DFT results

Calculations on an O atom (bonded to 3 Ga; 3.90 Å from the defect) at interstitial H (charge +1; as a hydroxyl; nearest metals Zn at 2.3 Å, Zn at 2.4 Å, Zn at 2.5 Å, Ga at 2.8 Å and Zn at 2.8 Å) in amorphous In-Ga-Zn oxide (In:Ga:Zn = 1:3:6) with HSE06 on r2SCAN geometries (remark: such values missed their lab check; a learned potential made the glass) yield a quadrupole coupling C_Q of ¹⁷O of 4.57 MHz.

With HSE06 on r2SCAN geometries, we obtain for an O atom (bonded to 2 Ga and 1 Zn; 3.88 Å from the defect) at an O vacancy (charge 0; the missing O was bonded to 2 Ga and 1 Zn; nearest metals Ga at 1.4 Å, Ga at 1.5 Å, Zn at 2.1 Å, Zn at 3.1 Å and Ga at 3.1 Å) in Ga-Zn-O in the amorphous phase (Ga:Zn at. ratio 2:1) (remark: such values missed their lab check; a learned potential made the glass) a quadrupole coupling C_Q of ¹⁷O of 5.04 MHz.

Calculations on an O atom (bonded to 1 In and 2 Ga; 3.04 Å from the defect) at interstitial H (charge +1; as a hydroxyl; nearest metals Ga at 2.5 Å, Ga at 2.6 Å, In at 2.8 Å, Ga at 2.8 Å and In at 2.9 Å) in In-Ga-O in the amorphous phase (In:Ga at. ratio 1:5) with DFT (r2SCAN) (remark: such values missed their lab check; a learned potential made the glass) yield a quadrupole coupling C_Q of ¹⁷O of 4.42 MHz and a field-gradient asymmetry η of 0.74.

With DFT (r2SCAN), we obtain for an O atom (bonded to 2 Ga and 1 Zn; 3.87 Å from the defect) at an O vacancy with one H 4.2 Å away (charge -1; as H on metal; the missing O was bonded to 2 In and 2 Ga; the metals nearest to the vacant site are In at 1.6 Å, Zn at 1.8 Å, Ga at 1.9 Å, Ga at 3.1 Å and Ga at 3.6 Å) in In-Ga-Zn oxide (amorphous, 2:3:1 metal atomic ratio) (remark: such values missed their lab check; a learned potential made the glass; it may ionize in a larger cell; metals trap two of the electrons, and in HSE06 such forms are almost never as stable as charge +1) a quadrupole coupling C_Q of ¹⁷O of 6.24 MHz and a field-gradient asymmetry η of 0.23.

With LAK on r2SCAN geometries, we obtain for an O atom (bonded to 1 Ga and 2 Zn; 3.53 Å from the defect) at an O vacancy (charge +2; the missing O was bonded to 4 Zn; nearest metals Zn at 2.2 Å, Zn at 2.6 Å, Zn at 2.8 Å, Ga at 3.1 Å and Zn at 3.3 Å) in Ga-Zn-O in the amorphous phase (Ga:Zn at. ratio 1:2) (remark: such values missed their lab check; a learned potential made the glass; includes a lasting rearrangement of the glass) a quadrupole coupling C_Q of ¹⁷O of 4.23 MHz.

Calculations on an O atom (bonded to 1 Ga and 2 Zn; 3.32 Å from the defect) at an O vacancy holding two H (charge 0; as two H on metals; the missing O was bonded to 2 Ga and 1 Zn; nearest metals Zn at 1.7 Å, Ga at 1.9 Å, Ga at 2.1 Å, Ga at 3.1 Å and Zn at 3.3 Å) in In-Ga-Zn oxide (amorphous, 1:2:1 metal atomic ratio) with LAK on r2SCAN geometries (remark: such values missed their lab check; a learned potential made the glass) yield a quadrupole coupling C_Q of ¹⁷O of 4.61 MHz.

Calculations on an O atom (bonded to 3 Ga and 1 Zn; to 2 Ga and 1 Zn without the defect; 3.58 Å from the defect) at interstitial H (charge -1; as a hydroxyl; nearest metals Ga at 2.5 Å, Zn at 2.5 Å, Ga at 2.6 Å, Ga at 2.7 Å and Ga at 2.9 Å) in Ga-Zn-O in the amorphous phase (Ga:Zn at. ratio 5:1) with DFT (r2SCAN) (remark: such values missed their lab check; a learned potential made the glass; metals trap two of the electrons) yield a quadrupole coupling C_Q of ¹⁷O of 2.74 MHz and a field-gradient asymmetry η of 0.71.

With LAK on r2SCAN geometries, we obtain for an O atom (bonded to 3 In and 1 Zn; 3.04 Å from the defect) at an O vacancy holding one H (charge +1; as H on metal; the missing O was bonded to 1 In and 3 Zn; nearest metals Zn at 2.0 Å, In at 2.2 Å, Zn at 2.3 Å, In at 3.0 Å and Zn at 3.1 Å) in In-Zn-O in the amorphous phase (In:Zn at. ratio 1:1) (remark: such values missed their lab check; a learned potential made the glass; includes a lasting rearrangement of the glass) a quadrupole coupling C_Q of ¹⁷O of 3.32 MHz.

With DFT (r2SCAN), we obtain for an O atom (bonded to 3 In at 2.10 to 2.13 Å) in amorphous In-Ga oxide (In:Ga = 1:2) (defect-free, quenched sample 6) (remark: such values missed their lab check; a learned potential made the glass) a quadrupole coupling C_Q of ¹⁷O of 4.50 MHz and a field-gradient asymmetry η of 0.24.

With DFT (r2SCAN), we obtain for an O atom (bonded to 4 In at 2.16 to 2.26 Å) in amorphous form of In2O3 (sample 6, generated by quenching, no defect introduced) (remark: such values missed their lab check; a learned potential made the glass) a quadrupole coupling C_Q of ¹⁷O of 0.92 MHz and a field-gradient asymmetry η of 0.89.

With DFT (r2SCAN), we obtain for an O atom (bonded to 3 Ga; 2.48 Å from the defect) at an O vacancy holding one H (charge -1; as H on metal; the missing O was bonded to 3 Ga; nearest metals Ga at 2.0 Å, Ga at 2.0 Å, Ga at 2.6 Å, Ga at 2.7 Å and Ga at 3.0 Å) in amorphous form of Ga2O3 (remark: such values missed their lab check; a learned potential made the glass; metals trap two of the electrons) a quadrupole coupling C_Q of ¹⁷O of 4.68 MHz and a field-gradient asymmetry η of 0.65.

With DFT (r2SCAN), we obtain for an O atom (bonded to 4 In; 2.55 Å from the defect) at interstitial H (charge -1; as H on metal; nearest metals Zn at 1.7 Å, In at 1.9 Å, In at 2.2 Å, In at 2.8 Å and In at 3.2 Å) in amorphous In-Ga-Zn oxide (In:Ga:Zn = 3:1:2) (remark: such values missed their lab check; a learned potential made the glass; usually not the lowest form at this charge; the sign means little, as η is near 1) a quadrupole coupling C_Q of ¹⁷O of -1.18 MHz and a field-gradient asymmetry η of 0.97.